Computed values

compound, space group, theory, result
TiVMo4, P4/mmm, r²SCAN, "plasma energy ħω_p 6.27 eV; RMS Fermi velocity 6.05 ×10⁵ m/s; resistivity–mean free path product (ρλ) 8.00 ×10⁻¹⁶ Ω m²; ω_p,min 4.99 eV; maximum Drude plasma frequency 6.82 eV; best-axis ρλ 6.81 ×10⁻¹⁶ Ω m²"
C10H14MgN4O8, P-1, r²SCAN + SOC, spin splitting ΔE_VB 0.00 meV; spin-splitting coefficient α_VB 0.00 eV Å; SOC-induced conduction-band spin splitting 0.00 meV; spin-splitting coefficient α for conduction electrons 0.00 eV Å